Simulation summary

Calculations on Cd3TeSe2 [C2] with HSE03 (remark: doubtful: it includes the strain energy of another functional's geometry) yield a ΔH_mix relative to CdTe (P3121) and CdSe (P3121) of 12.38 meV atom⁻¹.